According to r2SCAN+rVV10, Fe7Ga in Fm-3m, no. 225 has a density of states within about 0.2 eV of the Fermi level of 0.605 states/eV per atom, a spin polarisation near the Fermi level of -62.34 % and a largest spin moment on one atom of 2.960 μB.

At the DFT-r2SCAN level, MgCd3SeTe3 in Pmm2, no. 25 (+2% uniaxial strain along [010], other dimensions held) shows a mean distance to the nearest neighbour of 2.774 Å, a shortest distance from Cd to its first shell of neighbours of 2.715 Å and a longest distance from Cd to its first shell of neighbours of 2.847 Å.

At the DFT-r2SCAN level, CdCN2 in I-42d shows a lowest optical phonon at the zone centre (negative if imaginary) of 24.88 cm⁻¹.

At the rSCAN level, HfScZn2 in Fm-3m, no. 225 shows a formation energy of -0.29 eV per atom.

According to DFT-PBEsol, LiZrNO in P-6m2, no. 187 has a bulk modulus of 168 GPa.

At the DFT (LDA) level, lead zirconate titanate 50/50 (Pb2ZrTiO6) in Cm, no. 8 (-4.5% biaxial strain in the (010) plane) shows a calculated smallest direct gap of 2.003 eV.

At the DFT-PBEsol level, Tl4InP3S3 in Pmm2, no. 25 shows a calculated band gap of 0.00 eV.

According to DFT-r2SCAN, ordered Cu3Te1.5Se0.5 in R3, no. 146 has a formation energy of -0.06 eV per atom.